Computed values

r2SCAN predicts that silicon incorporated on the carbon sublattice in a sheet of CNb$_2$Se$_2$ (1 in 9) has a lattice constant a of 3.377 Å, a height between the outermost atoms of 5.989 Å, a mean distance from the doped site to its 6 nearest neighbours of 2.499 Å and a change in area per atom of 2.552 %.

EAM (force field) predicts that Ag$_3$CoZr$_4$ (space group P4/mmm, no. 123) has a volume of 19.3 Å³/atom.

HSE06 gives manganese incorporated on the magnesium sublattice in LaMg$_4$Zn$_8$ (space group C2/m, no. 12) (1 in 8) a substitution energy of 0.23 eV.

r²SCAN+D3(BJ) gives a neutral N vacancy (site 3 of 8) in InAl3N4 (space group Pm) (32-atom cell) a net spin moment of the cell of 1 μB and a largest spin moment on one atom of 0.088 μB.

r2SCAN predicts that Hf2VTa6C6 (space group Immm) has a volume of 13.2 Å³/atom.

CHGNet 0.3.0+D3(BJ) (machine-learned potential) gives the (001) surface of CuZrF6 (space group C2/m) (4.1 Å film) a surface energy of 0.27 J/m2.

r2SCAN predicts that aluminum incorporated on the gallium sublattice in BiGaO$_6$Te (space group P312, no. 149) (1 in 6) has a lattice constant a of 5.149 Å, a lattice constant c of 5.011 Å, a mean distance from the doped site to its 6 nearest neighbours of 1.916 Å and a change in volume per atom of -0.518 %.

evGW@r²SCAN gives Zn4STe3 (space group Cm) a calculated band gap of 1.85 eV.

PBEsol gives tetragonal GdNbO$_4$(101) (4.7 Å film) an electron affinity of 2.35 eV.

r2SCAN predicts that a neutral missing silicon atom (site 12 of 13) in ordered Sn$_{0.1875}$Si$_{0.8125}$ (space group Cm, no. 8) (48-atom cell) has a calculated gap between filled and empty levels of 0.000 eV.

PBEsol gives O$_4$SnSr$_2$ (space group P4$_2$/ncm, no. 138) a formation energy of -2.48 eV/atom.

r²SCAN+D3(BJ) predicts that AgCaClTe (space group C2/m, no. 12) has a calculated band gap of 2.24 eV.